{"formula": "In-Zn-O in the amorphous phase (In:Zn at. ratio 2:1)", "case": "metal with a share of the trapped electrons at an O vacancy holding one H (charge -1; with two electrons trapped on metals)", "xc": "HSE06 on r2SCAN geometries", "remark": "such values missed their lab check, which had only other elements; a learned potential made the glass; most sites may ionize in a larger cell; some sites aren't minima in HSE06; some sites include a lasting rearrangement of the glass; most sites are probably less stable than at charge +1", "average magnitude of C_Q = e²qQ/h for ¹¹⁵In over the 16 sites with In–O coordination number 4 [MHz]": 240}
{"formula": "4H-SiC", "sg": "P63mc", "case": "aluminum-vacancy pair (Al_Si–V_C), minimum-energy configuration at every charge state", "xc": "DFT-HSE06", "remark": "not checked against measurements", "relaxation volume of the defect with charge 0 [Å³]": 1.4, "formation energy sensitivity to equibiaxial tensile strain in the (001) plane for the defect with charge 0, ∂E_form/∂ε [meV/%]": 62, "dE_f/dε for uniaxial stress ∥ [100] (ε > 0 in tension, q = 0, min. over orientations) [meV/%]": 15, "strain sensitivity of the defect formation energy under [100] uniaxial tensile stress, signed maximum over orientations (q = 0) [meV/%]": 44}
{"formula": "slab of Pca2_1 Hf0.5Zr0.5O2(111) in contact on both sides with the (111) surface of short-circuited platinum electrodes", "case": "6 cation planes thick, ordered alloy, fcc Pt strained to fit the film, abrupt single-domain model, polarization counted from cubic fluorite, with 1 O added for each outermost cation at its top interface, polarized toward the top interface, at the interface that the polarization points toward", "xc": "r2SCAN+rVV10", "remark": "not checked against measurements; an electrode reconstructed", "interface distance d from the film's terminal cations to the electrode's first atomic layer [Å]": 3.48, "buckling Δz of the first electrode plane [Å]": 1.22, "net Bader charge on the half of the electrode adjacent to the interface [e/nm²]": 5.66, "average atoms-in-molecules (AIM) charge q(O) of the film's outermost oxygen [e]": -1.08, "maximum O–cation rumpling at the film's termination (positive for O outward) [Å]": 2.34}
{"formula": "InAl3P4", "sg": "P-43m", "case": "interstitial Mo, an ordered alloy", "xc": "DD-RSH-CAM", "shortest Mo–P separation, defect charge +3 [Å]": 2.64, "shortest Mo–Al separation, defect charge +2 [Å]": 2.56, "shortest Mo–Al separation, defect charge +1 [Å]": 2.53, "shortest Mo–Al separation, defect charge 0 [Å]": 2.52}
{"formula": "aqueous-phase scission of the indium–arsenic bond in In(OH)2(H2O)-AsH2 (a molecular model for InAs) by HCl", "case": "3 additional explicit water molecules, 1 M preassociated etchant, incoming ligand binds to the metal first", "xc": "r2SCAN-D4/SMD//B3LYP-D4", "remark": "this method missed its lab check; in ωB97M-V/SMD it lies below a neighboring minimum, so is no barrier from that side; includes the metal's uptake of water; the metal may hold too few waters", "TS3 free energy vs. free reactants (In-As bond rupture, 25 °C) [kJ mol⁻¹]": -23.0}
{"formula": "In-Ga-O in the amorphous phase (In:Ga at. ratio 1:5)", "case": "Ga atom (bonded to 5 O at 1.90 to 2.02 Å), melt-quench model no. 5, without defects", "xc": "r2SCAN with semicore states", "remark": "such values missed their lab check; a learned potential made the glass", "gallium-71 quadrupolar coupling C_Q [MHz]": 15.7}
{"formula": "the aqueous cleavage of the Si-Si bond of SiF-Si at a corner of a ten-atom cage cut from silicon and capped with H, as on a (111) face (a cluster model of silicon) by acid hydrolysis with H3O⁺", "case": "3 further explicit waters, etchant at 1 mol/L, associative path", "xc": "LC-ωPBE-D3(BJ)/SMD//B3LYP-D4", "remark": "this method missed its lab check; rough, as its top isn't a saddle; a lower path may exist; probably too high, as the hydronium must stay beside the bond", "ΔG‡(25 °C, largest rise from reactants or any earlier minimum) [kJ mol⁻¹]": 185.9, "log10 of the per-bond transition state theory rate in s⁻¹ at 25 °C in 1 M etchant": -19.8}
{"formula": "TiO2 (anatase, (101) surface, no adsorbates)", "case": "ordered monolayer of the thiol C6H5F9S (R-SH → RS* + H*, R = 1H,1H,2H,2H-perfluorohexyl, H* on a surface anion), 2.07 molecules/nm², 2 per cell", "xc": "optB88-vdW on rev-vdW-DF2 geometries", "remark": "this kind of calculation missed its lab check; such changes were mostly too negative; protons moved, so the layer isn't quite the equation's product", "Φ_coated − Φ_uncoated (step in E_vac at zero band bending) [eV]": -0.74}